Calculated properties

r2SCAN-L run on NpP (space group P-6m2, no. 187) finished: mean atomic volume = 23 A^3/atom
DFT-HSE06 run on PdCaAs (space group P-6m2, no. 187) finished: ΔH_f = -1.1 eV per atom